First-principles data

Sc5Fe2Te2 (Cmcm) | r²SCAN | Te 5p orbital occupancy per atom 4.7 | barycentre of the filled part of the Te 5p band referenced to the Fermi energy -4.09 eV